First-principles data

With r2SCAN, we obtain for interstitial C at the asymmetric 35.4° grain boundary (1 -4 1)/(-11 -4 5) (Σ27) in fcc Rh (site ranked 67 of 129 from the most stable by a learned potential, 1.09 solute atoms per nm²) (remark: not checked against measurements) a segregation energy vs. lowest-energy bulk site in Rh (E$_{seg}$ < 0: bound) of -0.09 eV.